At the r²SCAN level, YNi₃Al₉ (space group R32, No. 155) shows an interband part of Im ε(ω) at a photon energy of 0.5 eV of 25, an interband part of Im ε(ω) at a photon energy of 0.75 eV of 13, an interband part of Im ε(ω) at a photon energy of 1 eV of 17, an interband part of Im ε(ω) at a photon energy of 1.25 eV of 20, an interband part of Im ε(ω) at a photon energy of 1.5 eV of 23 and an interband part of Im ε(ω) at a photon energy of 2 eV of 21.

At the r²SCAN level, Fe₂Rh₄ZnAl (space group P4/mmm, No. 123) shows an interband part of Im ε(ω) at a photon energy of 0.5 eV of 6.7, an interband part of Im ε(ω) at a photon energy of 0.75 eV of 10, an interband part of Im ε(ω) at a photon energy of 1 eV of 16, an interband part of Im ε(ω) at a photon energy of 1.25 eV of 23, an interband part of Im ε(ω) at a photon energy of 1.5 eV of 35 and an interband part of Im ε(ω) at a photon energy of 2 eV of 31.

According to r²SCAN, Sr₂AuZn₃ (space group Fmmm, No. 69) has an interband part of Im ε(ω) at a photon energy of 3 eV of 3.7 and an interband part of Im ε(ω) at a photon energy of 5 eV of 4.0.

According to r²SCAN, MgV₂Ni₉ (space group P4/mmm, No. 123) has an interband part of Im ε(ω) at a photon energy of 0.5 eV of 35, an interband part of Im ε(ω) at a photon energy of 0.75 eV of 62, an interband part of Im ε(ω) at a photon energy of 1 eV of 60, an interband part of Im ε(ω) at a photon energy of 1.25 eV of 59, an interband part of Im ε(ω) at a photon energy of 1.5 eV of 55 and an interband part of Im ε(ω) at a photon energy of 2 eV of 43.